clean Ru(0001) surface, Mo atom (in C12H10Mo; bonded to 10 C, and to 2 Ru of the surface) of reacted Mo(C6H6)2 (split into C12H10Mo (on Ru) and 2 × H (on Ru)), areal coverage of 0.99 per square nanometer by r2SCAN ΔSCF on r2SCAN+rVV10 geometries (remark: not checked against measurements; other products may be lower; less sure for a transition metal in a compound) → core-level Mo 3d5/2 binding-energy shift (relative to Mo bonded to 12 C in gaseous Mo(C6H6)2, after adding the adsorbate-free surface's work function) 0.56 eV, initial-state part of the Mo 3d5/2 shift (relative to Mo bonded to 12 C in gaseous Mo(C6H6)2, after adding the adsorbate-free surface's work function) 3.24 eV, final-state (screening) part of the Mo 3d5/2 shift (relative to Mo bonded to 12 C in gaseous Mo(C6H6)2, after adding the adsorbate-free surface's work function) -2.68 eV
B20 CoSi(001) / 4 atomic planes of bcc Ta(110) / B20 CoSi(001) junction, stack listed bottom to top, 5:12:5 surface unit cells, maximum strain 3.2%, twist between close-packed rows of successive crystals 8° then 8° by PBEsol + Landauer transport (remark: the same calculation in r2SCAN missed its lab check on sharp joins of pure metals; an idealized interface; sensitive to the cell, as the crystal has few channels; its magnetic state is unsure) → specific resistance of one spin channel alone (spin up) 80.3 fΩ m², specific resistance of one spin channel alone (spin down) 80.3 fΩ m²
O-site N dopant in low-density a-InGaZnO4 (5.53 g/cc), O site, original bond lengths 1.87 Å (Ga) and 2.11, 2.24, 2.42 Å (In) by DD-PBE0 (remark: a learned potential made the glass; not checked against measurements, and a related check on crystals missed; one site in one model) → reaction energy of filling the O vacancy (negative if favourable) (from ½N2, charge 0 when empty and -1 when filled, Fermi level at the conduction band minimum) -0.17 eV, reaction energy of filling the O vacancy (negative if favourable) (from ½N2, charge +2 when empty and -1 when filled, Fermi level at the conduction band minimum) -1.25 eV
Sr-Cu-Ga compound SrCu2Ga in R-3m, no. 166, monocrystalline, zero surface specularity, mean over crystallographic orientations by RPBE + a Boltzmann size-effect model (remark: not checked against measurements; its bulk resistivity comes from a calculation that missed its lab check) → square-wire resistivity at 295 K (5 nm wide) 69.8 μΩ cm, square-wire resistivity at 295 K (10 nm wide) 49.2 μΩ cm, square-wire resistivity at 295 K (20 nm wide) 38.8 μΩ cm, square-wire resistivity at 295 K (50 nm wide) 32.9 μΩ cm
gas-phase dissociation MoO2Cl(NEtMe) → MoO2(NEtMe) + Cl by B2GP-PLYP-D3(BJ)//ωB97X-D3(BJ) (remark: not checked against measurements) → bond dissociation energy at 0 K 4.51 eV
the gas-phase dissociation Si(tBu)Cl2⁻ → SiCl2 + tBu⁻ by ωB97M-V//ωB97X-D3(BJ) (remark: not checked against measurements) → dissociation energy at 0 K 4.04 eV
the Wulff shape of θ (C2/m) Al2O3, with water at a chemical potential of -1.0 eV from a free molecule's energy at 0 K, built from the faces (-201), (001), (010), (100) by r2SCAN+rVV10 (remark: not checked against measurements) → area share of the (100) faces 37 %, area share of the (001) faces 47 %, area share of the (-201) faces 0.0 %, area share of the (010) faces 16 %
elementary step H2O* + * → OH* + H* on Al3Ti(110) with Al termination by harmonic transition-state theory on optB88-vdW//rev-vdW-DF2 (remark: the same calculation in rev-vdW-DF2 missed its lab check on barriers) → log10 of the forward rate constant in s⁻¹ (200 °C) 8.2, log10 of the forward rate constant in s⁻¹ (300 °C) 8.9, log10 of the forward rate constant in s⁻¹ (400 °C) 9.4, log10 of the backward rate constant in s⁻¹ (300 °C, per site at unit coverages) 0.5, log10 of the reaction probability per collision from the gas (300 °C) -2.1